- normal-density amorphous SiO2 prepared by bond switching with a single Co interstitial, ground-state site in each structural model, averaged over models: r2SCAN (remark: not checked against measurements; the glass is a bond-switching model) (2+/+) defect level above the top of the valence band 1.83 eV, (+/0) defect level above the top of the valence band 4.07 eV, (0/-) defect level above the top of the valence band 4.78 eV
- θ-Al2O3 (C2/m), Mg on Al's site next to Mg on Al's site, in its lowest form at each charge: HSEsol (remark: its two charges lie on unlike sites or axes; not checked against measurements) (+/0) defect level above the top of the valence band 0.51 eV, pressure coefficient of the energy separation from the VBM up to the (+1/0) level -11 meV/GPa, shift per unit pressure of the (+1/0) trap depth measured from the conduction band edge, E_C − E_T 56 meV/GPa
- Ru on B's site in free-standing monolayer h-BN: dielectric-dependent range-separated hybrid r²SCAN (remark: such values missed their lab check) (+/0) defect level above the top of the valence band 1.68 eV, charge-state transition energy E(+1/0) on the absolute vacuum scale -6.17 eV, (0/-) defect level above the top of the valence band 5.26 eV, charge-state transition energy E(0/-1) on the absolute vacuum scale -2.59 eV
- rhombohedral LaAlO3 (R-3c, #167), Pd_La defect: r²SCAN with HSE06 band edges (remark: less sure for a partly filled d or f shell; r2SCAN misplaces the host's 4f levels; the host's gap may be too narrow) (2-/3-) defect level above the top of the valence band 3.91 eV, (2-/3-) defect level below the bottom of the conduction band 1.41 eV
- tetragonal perovskite BaTiO3, Rh_Ba defect: r²SCAN with HSE06 band edges (remark: the perfect host is probably unstable at 0 K; less sure for a partly filled d or f shell; the host's gap is unsure) (3+/2+) defect level above the top of the valence band 0.58 eV, (3+/2+) defect level below the bottom of the conduction band 2.72 eV, (2+/+) defect level above the top of the valence band 0.88 eV, (2+/+) defect level below the bottom of the conduction band 2.43 eV, (+/0) defect level above the top of the valence band 2.13 eV, (+/0) defect level below the bottom of the conduction band 1.18 eV
- cristobalite-like GeSe2 (I-42d), interstitial Pd: DD-RSH-CAM (remark: a lower state may be missing; less sure for a partly filled d or f shell; this method missed its lab check) (+/0) defect level above the top of the valence band 1.54 eV, (+/0) defect level below the bottom of the conduction band 1.31 eV
- ordered Hf0.5Zr0.5O2 (Pc, #7), Ge_Hf defect, overall spin moment 1 μB when the defect charge is -1, 0 μB when it is -2: DD-r²SCAN (remark: one charge is never the lowest (negative U)) (-/2-) defect level above the top of the valence band 4.10 eV, (-/2-) defect level below the bottom of the conduction band 2.23 eV
- luzonite-type Ga0.75Al0.25As, Ru_Ga defect, ordered phase of the alloy: G0W0 from r²SCAN + r²SCAN relaxation energies (remark: less sure for a partly filled d or f shell; not converged with the cell's size; not checked against measurements) (+/0) defect level above the top of the valence band 0.90 eV